First-principles data

When Y$_6$Sb$_3$TeSe$_2$ [C2/m] is calculated with MACE-MPA-0 (machine-learned potential), the bulk modulus is 60 GPa. We ran HISS on Cu2GeSSe2 [Cmc21] and found that its computed band gap is 1.7 eV. When MoB$_3$ [R$\bar{3}$m] (ε$_{biax}$ = +0.8% in the (0001) plane) is calculated with SCAN, the computed band gap is 0.0 eV. When Ca2Sn3O8 [C2/m] (+2% uniaxial strain along [010]) is calculated with optB88-vdW, the energy relative to the unstrained cell is 2.644 meV/atom and the uniaxial stress, positive in tension is 2.935 GPa. When InGaAlAs3 [Cm] is calculated with SCAN, the computed smallest direct gap is 0.841 eV. We ran TM on zinc-blende SnGe (ε$_{biax}$ = +4.5% in the (001) plane) (remark: doubtful: the differences between the cells may be largely numerical noise or rounding) and found that its mean in-plane stress, positive in tension is 3.171 GPa. When Al$_4$AsSb$_3$ [R3m] is calculated with r²SCAN (remark: without LO-TO splitting), the highest zone-center phonon frequency is 359 cm⁻¹. We ran r²SCAN on FrK$_3$F$_4$ [Cmmm] and found that its computed smallest direct gap is 6.037 eV. We ran PET-OMat-S (machine-learned potential) on YRuCu [Imma] (ε$_{biax}$ = +1% in the (001) plane) and found that its energy relative to the unstrained cell is 1.667 meV/atom and its mean in-plane stress, positive in tension is 1.521 GPa. When MgCu$_2$PbTe$_4$ [I$\bar{4}$2m] is calculated with PET-OMat-S (machine-learned potential) (remark: without LO-TO splitting), the highest zone-center phonon frequency is 261 cm⁻¹. We ran GGA-PBEsol on KHBr$_2$ [I4/mcm] and found that its bulk modulus is 13 GPa. We ran r²SCAN on Al$_5$P$_2$As$_2$Sb [Imm2] (at a pressure of 6 GPa) (remark: without LO-TO splitting) and found that its highest zone-center phonon frequency is 465 cm⁻¹. We ran HSE06 on CsOsF$_6$ [R$\bar{3}$] (uniaxial strain ε = -1.5% along [1$\bar{1}$00]) and found that its computed band gap is 3.7 eV. When hexagonal CdS (+1.5% strain along the [1$\bar{1}$00] axis, no transverse cell relaxation) is calculated with r²SCAN, the mean distance to the nearest neighbour is 2.559 Å, the shortest distance from Cd to its first shell of neighbours is 2.559 Å and the longest distance from Cd to its first shell of neighbours is 2.564 Å. When MgSc$_3$Cu$_2$ [P4/mmm] is calculated with PET-MAD-S 1.6 (machine-learned potential), the elastic constant C44 is 45.03 GPa, the Poisson's ratio (Hill average) is 0.284, the longitudinal speed of sound in a polycrystal is 4.969 km/s, the transverse speed of sound in a polycrystal is 2.727 km/s and the elastic Debye temperature is 338.4 K. When Zr$_2$VW [R$\bar{3}$m] is calculated with GGA-PBEsol, the lattice constant a is 4.662 Å, the lattice constant c is 11.56 Å, the density is 9.551 g/cm³ and the mean distance to the nearest neighbour is 2.858 Å. We ran AM05 on InTi$_2$AlSb$_4$ [R3m] and found that its computed band gap is 0.0 eV. We ran PET-OMat-S (machine-learned potential) on AuHf4N2S [No. 187] and found that its volume is 15 Å³ per atom. We ran GGA-PBEsol on NiAs-type IrSn and found that its bulk modulus is 175 GPa. We ran MACE-MPA-0 (machine-learned potential) on HgGa4As4S [R3m] and found that its volume is 24 Å³ per atom. We ran MACE-MPA-0 (machine-learned potential) on In4Al3As2Sb5 [R3m] (+2% uniaxial strain along [0001]) (remark: without LO-TO splitting) and found that its highest zone-center phonon frequency is 302 cm⁻¹. We ran GGA-PBEsol on Y$_4$ZrCu [P4/mmm] and found that its lowest optical phonon at the zone centre (negative if imaginary) is 53.21 cm⁻¹. We ran PET-MAD-S 1.6 (machine-learned potential) on BaAu$_3$In [I4mm] (remark: without LO-TO splitting) and found that its highest zone-center phonon frequency is 169 cm⁻¹. We ran r2SCAN+SOC on Ti$_3$IrGa$_5$ [P$\bar{6}$2m] and found that its formation energy is -0.5 eV per atom.